{"compound": "monoclinic HfO2", "space_group": "#14", "system": "S incorporated on the O sublattice paired with Si incorporated on the Hf sublattice, charge +1, spin 1/2, on the O site with 4 Hf at a mean 2.20 Å, about C1 symmetry, nucleus: O with 3 Hf at 2.12 to 2.19 Å and 1 S at 2.35 Å, 2.35 Å from the atom with the most spin", "method": "PBEsol on HSE06 geometries", "remark": "this charge is never the stable one", "¹⁷O Fermi contact term [MHz]": -58.2, "anisotropic ¹⁷O hyperfine coupling constant b (A∥ = a + 2b) [MHz]": -50.7, "electric quadrupole interaction constant eQV_zz/h of O-17 [MHz]": -4.40, "∫(ρ↑ − ρ↓) dV over the atom's Voronoi cell [electrons]": 0.322}
{"compound": "OH-terminated amorphous SiO2 (4.1 OH nm⁻²)", "system": "band of the antisymmetric N-C stretch of CH2 bonded to C and N (mixed with the skeletal bend at CH2 bonded to two C; 2 modes per cell) at the reacting site after the step O-H* + SiMe3(NC4H8) → O-SiMe2(NC4H8)* + CH4, 1.5 nm² cell", "method": "r²SCAN+rVV10", "remark": "such values missed their lab check in r2SCAN+rVV10; one small patch, and a learned potential made the glass; the product may have lower forms", "intensity-weighted mean harmonic frequency [cm-1]": 1060}